First-principles data

unsupported 6-cation-layer HfO2 (101) slab cleaved from the tetragonal P42/nmc phase, indexed on a 3.6 × 3.6 × 5.2 Å cell, bare, doped with 1 La for Hf and 1 F for O per 45 Å² cell, dopants in the outermost cation layer; one-shot HSE06 on r2SCAN+rVV10 orbitals and geometries (remark: the same calculation in r2SCAN+rVV10 missed its lab check; the doped film is only metastable; the doped film is only metastable with the dopants in the middle); relative energy of La at this site vs. the film center (negative if more stable here): -2.186 eV per La
unsupported 6-cation-layer Hf0.5Zr0.5O2 (101) slab cleaved from the tetragonal P42/nmc phase, indexed on a 3.6 × 3.6 × 5.2 Å cell, Hf and Zr in alternate planes, bare, doped with 1 La for Hf and 1 interstitial H per 45 Å² cell, dopants in the outermost cation layer; PBEsol on r2SCAN+rVV10 geometries (remark: the same calculation in r2SCAN+rVV10 missed its lab check; the doped film is only metastable with the dopants in the middle); relative energy of La at this site vs. the film center (negative if more stable here): -2.460 eV per La